Rb2LaPmSe4 (#10) by r2SCAN+rVV10 -> electron effective mass me* at 10° from a 0.57 mₑ, electron effective mass me* along the b direction 0.58 mₑ, electron effective mass in a direction tilted 10 degrees from the perpendicular to the ab plane 0.76 mₑ
Ru6SiP3 (#11) by DFT (r2SCAN) -> mean net atomic charge of Ru from Bader analysis -0.04 e, mean net atomic charge of Si from Bader analysis 0.59 e, mean net atomic charge of P from Bader analysis -0.12 e
Cs3LiMn2Br9 (#164) by DFT (r2SCAN) -> avg. spin mag. moment per Mn (own + induced) 4.49 μB
Sc2PdSn2 (#12) by DFT (r2SCAN) -> slope of ln(magnetic moment) vs. ln(volume) 0.01, hydrostatic bulk modulus 88.5 GPa